formula, symmetry, case, functional, remark, result
amorphous In-Ga-Zn-O (In:Ga:Zn = 1:1:2), -, "O atom (bonded to 1 In, 1 Ga and 1 Zn; to 2 In, 1 Ga and 1 Zn without the defect; 2.41 Å from the defect) at an O vacancy (charge +2; the missing O was bonded to 2 In and 1 Ga; nearest metals In at 2.2 Å, Ga at 2.5 Å, In at 2.5 Å, Zn at 3.4 Å and In at 3.9 Å)", LAK on r²SCAN geometries, such values missed their lab check; a learned potential made the glass; includes a lasting rearrangement of the glass, quadrupole coupling C_Q of ¹⁷O 4.37 MHz
"NH3 adsorbed on hydroxylated rutile SnO2(110), with 4.7 terminal OH and 4.7 bridging OH per nm²", -, "coverage 0.78 per nm², intact", r²SCAN+rVV10, "not checked against measurements; depends on the slab's thickness; at best metastable, as a reacted form is lower in r2SCAN+rVV10", adsorption energy (negative if bound) -0.59 eV
gas-phase reaction Si(OMe)4 → SiH(OMe)3 + HCHO, -, -, ωB97M-V//PBE0-D3(BJ), not checked against measurements, reaction enthalpy at 298 K 207.7 kJ/mol; Gibbs energy of reaction at 298 K and 1 bar 156 kJ/mol; Gibbs energy of reaction at 500 K and 1 bar 120 kJ/mol; Gibbs energy of reaction at 700 K and 1 bar 84 kJ/mol
amorphous Si3N4 with 4.3×10¹⁴ cm⁻² NH2 and 4.3×10¹⁴ cm⁻² NH, -, "reaction [C8H17O3P]H* + MoCl5 → [C8H17O3P]MoCl4* + HCl at a full inhibitor layer of octylphosphonic acid (bound by OctPO3H2 + NH2* → PC8H18O3* + NH3; 4.3 per nm²), 1.16 nm² cell, gas at 10 Pa", transition-state theory on HSE06-D3(BJ)//r²SCAN+rVV10, "not checked against measurements; from a constrained structure, not a true saddle; its edge-sharing tetrahedra may be unusually reactive; one patch of a glass that a learned potential made; the products lie above the transition state; the slab has a lower form; with estimated vibrations", Arrhenius activation energy of the reaction from the adsorbed state (400 °C) 2.11 eV; log10 of the rate constant of the reaction from the adsorbed state in s⁻¹ (400 °C) -5.1; log10 of the reaction probability per collision (400 °C) -18.3
P substituting for Si at the (113) twin boundary in C54 TiSi2, -, "substituting on the most open Si site, one solute atom per 0.72 nm², with a the shortest axis and c the longest", r2SCAN, not checked against measurements, segregation energy from a substitutional site in bulk TiSi2 (negative if bound) 0.05 eV
the reaction BI* + H* → HI* + B* on Mo(321), -, -, RPBE//rev-vdW-DF2, not checked against measurements, reaction energy (each species adsorbed separately) 1.03 eV
gas-phase dissociative ionization e⁻ + AlH2(SiMe3) → AlH(SiMe3)⁺ + H + 2 e⁻, -, -, B2GP-PLYP-D3(BJ)//ωB97X-D3(BJ), not checked against measurements, thermochemical threshold energy at 0 K 9.36 eV
the reaction Ni(tmeda)Cl2(g) + 3/2 Si2H6(g) → NiSi2(s) + tmeda(g) + SiCl2(g) + 9/2 H2(g), -, tmeda: tetramethylethylenediamine, ωB97M(2) with measured sublimation enthalpies and rev-vdW-DF2's formation energy of the solid, the same calculation in ωB97M-V missed its lab check, reaction enthalpy at 298 K -0.30 eV
bare m-HfO2(-111) surface, -, "O atom (bonded to Mo) of intact adsorbed MoO2Cl2, coverage 0.76 per nm²", PBEsol ΔSCF on r²SCAN+rVV10 geometries, not checked against measurements, core-level O 1s binding-energy shift (relative to O bonded to Mo in gaseous MoO2Cl2) -2.25 eV
ordered In0.75Al0.25As, P-43m, "Fe-on-Al substitution, an ordered alloy, with the pure elements as reservoirs", r²SCAN+rVV10 with HSE06 band edges, not checked against measurements, formation energy with Fermi level in mid gap 1.91 eV; most stable charge with Fermi level in mid gap 0.00 e
gas-phase ligand exchange between TaF5 and SiH2Cl2 to form TaClF4 and SiH2ClF, -, -, transition-state theory with Eckart tunneling on PW6B95-D3(BJ)//ωB97X-D3(BJ), not checked against measurements, "log10 of the rate constant in cm³ molecule⁻¹ s⁻¹ (100 °C, high-pressure limit) -19.2; log10 of the rate constant in cm³ molecule⁻¹ s⁻¹ (200 °C, high-pressure limit) -18.2; log10 of the rate constant in cm³ molecule⁻¹ s⁻¹ (300 °C, high-pressure limit) -17.6; log10 of the rate constant in cm³ molecule⁻¹ s⁻¹ (400 °C, high-pressure limit) -17.1"
gas-phase dissociative ionization e⁻ + SnMe2(SiH3) → SnMe(SiH3)⁺ (rearranged) + CH3 + 2 e⁻, -, -, CCSD(T)//ωB97X-D3(BJ), not checked against measurements, thermochemical threshold energy at 0 K 8.94 eV
"SiO2(101) (α-cristobalite, single SiOH: 4.9 nm⁻²)", -, "surface O atom (bonded to Si, and to Hf of the adsorbate; 0.3 Å below the adsorbate-free surface's top heavy atom) beside the adsorbed product of the step O-H* + HfBr4 → O-HfBr3* + HBr, coverage 0.61 per nm²", PBEsol ΔSCF on r²SCAN+rVV10 geometries, "its lab check passed, but had no case like this; the product may have lower forms", "core-level O 1s binding energy (from the vacuum level of the adsorbate-free surface, calibrated to one measured line) 537.24 eV; core-level O 1s binding-energy shift (relative to the substrate's own line) -0.70 eV"
YGaI, P-3m1, r2SCAN structure, r²SCAN with spin–orbit coupling + Boltzmann transport with a constant mean free path, "not checked against measurements; without dispersion, so weakly bound layers or chains may lie too far apart", "transverse orbital magnetoresistance Δρ/ρ (averaged over three axes, with field times mean free path at 100 T nm) 1.3 %; transverse orbital magnetoresistance Δρ/ρ (averaged over three axes, with field times mean free path at 1000 T nm) 60 %; longitudinal orbital magnetoresistance Δρ/ρ (averaged over three axes, with field times mean free path at 100 T nm) 0.12 %; longitudinal orbital magnetoresistance Δρ/ρ (averaged over three axes, with field times mean free path at 1000 T nm) 2.3 %"
elementary step CH2OH* + * → CH2* + OH* on Cu(111), -, -, optB88-vdW//rev-vdW-DF2, not checked against measurements, reaction energy (each species adsorbed separately) -0.13 eV
diamond cubic Si, Fd-3m, "substitutional F, charge +1, F relaxed off the site, no free-carrier scattering, 1e20 defects/cm³", PBEsol (partly with r²SCAN force constants) + T-matrix and Boltzmann transport, "the same calculation in r2SCAN missed its lab check on dopants that give free carriers; from a small supercell, whose images affect the defect strongly; rough, as an atom is too loosely held to be harmonic", reduction of the lattice thermal conductivity at 300 K 72 %; added thermal resistivity at 300 K 20 m K/kW